Simulation summary

With DFT-r2SCAN, we obtain for gallium at the tin position neighboring interstitial hydrogen in cassiterite (SnO$_{2}$) (net charge 0 e) a Bader partial charge q on one tin atom lying 3.3 Å from the defect center of 2.57 e, a ⟨q$_{Bader}$⟩ over 2 O atoms at 3.4 Å from the defect centre of -1.30 e, a Bader partial charge q on one tin atom lying 3.9 Å from the defect center of 2.58 e and a Bader partial charge q on one oxygen atom lying 3.9 Å from the defect center of -1.29 e.